Simulation summary

- Hf2Sn2SeS (P4mm): r2SCAN frequency of the lowest Γ-point optical mode (negative values denote imaginary frequencies) 56.01 cm⁻¹
- thortveitite-type scandium pyrogermanate (C2/m): LAK calculated E_gap 5.2 eV
- strontium telluride (Sr4Te3) (R-3m), ε_[11-20] = +2%, uniaxial: PBEsol frequency of the lowest Γ-point optical mode (negative values denote imaginary frequencies) 37.95 cm⁻¹
- MgLaZn intermetallic (P-62m): PBEsol cell volume per atom 24 Å³/atom